Compound; Space group; System; Theory; Result
S2 Ta3; Aem2; -; r2SCAN+rVV10; net magnetization 0.00 μB/atom
Al1 Na1 Te2 (211) surface; I-42d; -; r2SCAN meta-GGA; surface energy per unit area 0.36 J m⁻²
Zn3Al2Te6; P1; neutral Al vacancy, Al-rich; r2SCAN+rVV10; energy of formation 2.56 eV
Cu1 Mn2 O6; P-31m; -; r2SCAN+U+rVV10; "site magnetic moment (max.) 2.51 μ_B; Js 0.42 T; absolute value of the spin polarization at EF 100 %; ferromagnetic stabilization energy relative to the lowest competing magnetic order -75 meV per magnetic atom"